Computed values

We ran r2SCAN+rVV10 on r2SCAN geometries on gold interstitial in hydrogenated SiCN glass, 39 at.% hydrogen (charge 0, mean over cells' lowest sites) (remark: not checked against measurements; the glass is a bond-switching model; charge or spin leaves the guest in some cells) and found that its incorporation energy with respect to bulk Au is 1.80 eV and its dissolution energy with respect to a free Au atom is -2.02 eV.
When an iron-on-titanium substitution in Ti5Si3 in P6_3/mcm (the lowest of the inequivalent sites) is calculated with RPBE on r2SCAN geometries (remark: not checked against measurements), the Fe impurity formation energy, referenced to bulk Fe and bulk Ti is 0.71 eV.
When a cadmium-on-aluminum substitution in RhAl in Pm-3m (rich limits set by the pure elements or spontaneous vacancies, ignoring other compounds) is calculated with PBEsol on r2SCAN geometries (remark: not checked against measurements), the defect formation energy of dissolved Cd, Rh-rich chemical potentials, bulk Cd reference is -0.19 eV and the defect formation energy of dissolved Cd, Al-rich chemical potentials, bulk Cd reference is 1.75 eV.
When the V_O–He complex in RuO2 in P4_2/mnm (He next to 3 Ru and 1 O, including the vacancy's formation, He taken from He gas, removed O referred to the pure element) is calculated with r2SCAN+rVV10 on rescaled r2SCAN geometries (remark: not checked against measurements; run without spin, though r2SCAN would give the crystal moments; it has a very soft mode at the vacancy, so its vibrations are rough), the ΔE_sol (with r2SCAN ZPE correction) is 4.91 eV.
We ran PBEsol on r2SCAN geometries on an extra Ag atom in amorphous Al2O3 (charge +2, Fermi level at mid-gap, mean over cells' lowest sites) (remark: not checked against measurements; a learned potential made the glass; the glass settled further in some cells) and found that its incorporation energy with respect to bulk Ag is 3.46 eV and its dissolution energy with respect to a free Ag atom is 0.37 eV.
We ran PBEsol on r2SCAN geometries on a cadmium-on-nickel substitution in NiAl in Pm-3m (remark: not checked against measurements) and found that its Cd impurity formation energy, referenced to bulk Cd and bulk Ni is 2.61 eV.
When Be on Si's site in ZrSi2 in Cmcm (the lowest of the inequivalent sites) is calculated with r2SCAN (remark: not checked against measurements), the Be impurity formation energy, referenced to bulk Be and bulk Si is -0.05 eV.
We ran PBEsol on r2SCAN geometries on an yttrium-on-molybdenum substitution in Mo3Al in Pm-3n (remark: not checked against measurements) and found that its Y impurity formation energy, referenced to bulk Y and bulk Mo is 1.98 eV.
When one NH3 molecule in amorphous phase of GeSe2 (at one cell's lowest site, centred 3.22 Å from the nearest atom of the undisturbed glass, closest contact N to Ge 2.15 Å) is calculated with r2SCAN on r2SCAN+rVV10 geometries (remark: not checked against measurements; a learned potential made the glass; bonds of the glass change), the dissolution energy (referenced to the free gas, negative if favorable) is -0.57 eV.
When W on Ta's site in TaB2 in P6/mmm is calculated with r2SCAN (remark: not checked against measurements; the ideal crystal is unstable in this method), the W impurity formation energy, referenced to bulk W and bulk Ta is 1.93 eV.
We ran RPBE on r2SCAN geometries on interstitial La in WN in Pm-3m (remark: not checked against measurements; a lower resting form isn't counted) and found that its heat of solution of La from bulk lanthanum is 3.83 eV.
We ran r2SCAN on a gallium-on-carbon substitution in TiC in Fm-3m (remark: not checked against measurements) and found that its dissolution energy of Ga with bulk Ga and diamond as reference states is 3.87 eV.